Calculated properties

With DFT-PBEsol, we obtain for monoclinic BaRb$_2$Se$_4$Sn$_2$ (space group C2/m) a ΔH$_f$ of -1.0 eV/atom.

Calculations on tetragonal Hf$_3$Ni$_4$Ta (space group P4/mmm) with AM05 (remark: doubtful: it includes the strain energy of another functional's geometry) yield a ΔH$_f$ of -0.3 eV/atom.

Calculations on Mn3Fe4 (space group I4/mmm) with DFT (r2SCAN) (remark: doubtful: it includes the strain energy of another functional's geometry) yield a ΔH$_f$ of 0.3 eV/atom.

Calculations on BaScPd2Sb2 (space group P-3m1) with vdW-DF-cx (remark: doubtful: it includes the strain energy of another functional's geometry) yield a ΔH$_f$ of -1.0 eV/atom.

With DFT (r2SCAN), we obtain for Hf2TiWNi2Si6 (space group Cm) a ΔH$_f$ of -0.4 eV/atom.

Calculations on tetragonal Au$_2$Sn$_2$Y (space group P4/nmm) with hybrid DFT (HSE06) yield a ΔH$_f$ of -0.5 eV/atom.

Calculations on orthorhombic OSb$_4$Sc$_5$ (space group Immm) with MACE-MPA-0 (machine-learned potential) yield a ΔH$_f$ of -1.1 eV/atom.

Calculations on Ta3Cr5 (space group P4/mmm) with MACE-MPA-0 (machine-learned potential) yield a ΔH$_f$ of 0.0 eV/atom.

With hybrid DFT (HSE06), we obtain for tetragonal BCCr$_4$ (space group I422) (remark: doubtful: it includes the strain energy of another functional's geometry) a ΔH$_f$ of 0.6 eV/atom.

Calculations on monoclinic AlCaCuSe$_3$ (space group Cm) with DFT (LDA) (remark: doubtful: it includes the strain energy of another functional's geometry) yield a ΔH$_f$ of -0.9 eV/atom.

With DFT-PBEsol, we obtain for Al6AsN5 (space group P31m) a ΔH$_f$ of -1.1 eV/atom.

With DFT-PBEsol, we obtain for tetragonal AgAl$_3$Ba (space group I4mm) a ΔH$_f$ of -0.3 eV/atom.

With SevenNet-l3i5 (machine-learned potential), we obtain for tetragonal AlCaNi$_2$ (space group P4/mmm) a ΔH$_f$ of -0.3 eV/atom.

Calculations on TaPt2S3Se3 (space group Cm) with vdW-DF-C09 (remark: doubtful: it includes the strain energy of another functional's geometry) yield a ΔH$_f$ of -0.6 eV/atom.

Calculations on orthorhombic Ag$_3$Co$_2$Cu$_4$In (space group Amm2) with DFT-PBEsol yield a ΔH$_f$ of 0.1 eV/atom.

Calculations on orthorhombic As$_2$CrV (space group Pmc2$_1$) with hybrid DFT (HSE06) yield a ΔH$_f$ of -0.2 eV/atom.